At the hybrid DFT (HSE06) level, Ge_In point defect in suspended monolayer InSe (remark: such sites, shapes and spins missed their lab check) shows a M_tot (spin only, q = +1) of 0.0 μB, a d(Ge–Se) to the nearest neighbour at q = +1 of 2.43 angstrom, a Bader net charge on germanium in charge state +1 of 0.65 e, a M_tot (spin only, q = 0) of 1 μB, a d(Ge–Se) to the nearest neighbour at q = 0 of 2.54 angstrom and a Bader net charge on germanium in charge state 0 of 0.58 e.

At the hybrid DFT (HSE06) level, a regular Si-Si bond with added 2 H near the interface of Si4O5N2 on Si(001) (Si side of interface 1, d = 1.0 Å) (remark: one site in one model) shows a M_tot (spin) for charge state 0 of 0.00 μB.

According to hybrid DFT (HSE06), W on Hf's site near the interface of amorphous HfO2 on amorphous InGa3Zn2O8 (0.6 Å into the amorphous HfO2 from interface 2, at a site bonded to 6 O) (remark: one site in one model) has a M_tot (spin) for charge state 0 of 2 μB, a shortest interatomic distance from the W atom to a bonded neighbour, O, charge state 0 of 1.943 angstrom, an IAO charge of the W atom, charge state 0 of 1.58 e and a largest Hirshfeld atomic magnetic moment, on W, in charge state 0 of 1.50 μB.

According to hybrid DFT (HSE06), V_O + 2 H near the amorphous SiO₂/amorphous InGaZnO₄ interface, model 2 (1.8 Å into the a-SiO₂ from interface 2) (remark: one site in one model; the passivant doesn't stay bonded at the defect; its depth differs with its charge) has a M_tot (spin) for charge state +4 of 0.00 μB.